NaBeP in P63/mmc, (11-20) facet, slab thickness = 3.7 Å
functional: PET-MAD-S 1.6 (machine-learned potential)
surface energy: 0.90 J/m²

HgBiAs in R3m, (11-20) facet, slab thickness = 8.0 Å
functional: SG4
remark: doubtful: it includes the strain energy of another functional's geometry
surface energy: 0.33 J/m²

ordered inverse spinel Mg2TiO4
functional: LDA
theoretical widest gap near the Fermi level: 3.513 eV
theoretical gap between filled and empty levels: 3.513 eV

Sc4NiPt3Pd4Zn2Cd2 in Fmm2
functional: GGA-PBEsol
density of states within about 0.4 eV of the Fermi level: 0.434 states/eV per atom
energy of mixing from Sc2Pt2Pd2ZnCd and Sc2Ni2Pd2ZnCd in the P-4m2 structure: 2.355 meV/atom

YHfCoAs2 in P63mc, (11-20) surface, 8.0 Å film
functional: r²SCAN
mean distance to the nearest neighbour: 2.508 Å
distance between the film's outermost nuclei: 6.535 Å
shortest distance between two atoms: 2.323 Å

Hf4CoP in P4/mcc, (101) surface, 8.1 Å film
functional: SOGGA
density of states within about 0.2 eV of the Fermi level: 0.931 states/eV per atom

Ag2Mn2TiSe6 in P-31m
functional: GGA-PBEsol
density of states within about 0.4 eV of the Fermi level: 0.585 states/eV per atom
spin polarisation near the Fermi level: 30.17 %
largest spin moment on one atom: 3.504 μB

chalcopyrite MgSnSb2, (110) facet, slab thickness = 6.9 Å
functional: HISS
theoretical smallest direct gap: 0.873 eV